DFT results

| compound | symmetry | theory | L* (CIELAB colour) | a* value | b* (CIELAB color) | C*_ab |
|---|---|---|---|---|---|---|
| Ag8In2Sn | C2/m | DFT-r2SCAN | 89 | 0.00 | 4 | 4 |